{"formula": "rhombohedral Sr2SnI6", "sg": "#166", "case": "at 1 GPa", "xc": "HSE06+D3", "volume change [%]": -8.058}
{"formula": "trigonal HfTi2C2", "sg": "#156", "case": "at 2.5 GPa", "xc": "r2SCAN", "volume change [%]": -1.633}
{"formula": "ε-niobium nitride", "sg": "#194", "case": "at 1.5 GPa", "xc": "r2SCAN", "volume change [%]": -0.470}
{"formula": "In7N3Sb2As2", "sg": "P1", "case": "at 0.5 GPa", "xc": "r2SCAN", "volume change [%]": -0.653}
{"formula": "tetragonal V3FeCo4", "sg": "#139", "case": "at 2.5 GPa", "xc": "PBEsol", "volume change [%]": -0.995}
{"formula": "trigonal Ti2Pt3S3Se7", "sg": "#156", "case": "at 3 GPa", "xc": "r2SCAN+D3(BJ)", "volume change [%]": -6.850}
{"formula": "trigonal Ti3S4SeTe", "sg": "#156", "case": "at 4 GPa", "xc": "r2SCAN+D3(BJ)", "volume change [%]": -7.816}
{"formula": "monoclinic SnGe5", "sg": "#8", "case": "at 1 GPa", "xc": "r2SCAN", "remark": "doubtful: the cell may not be fully relaxed", "volume change [%]": -1.678}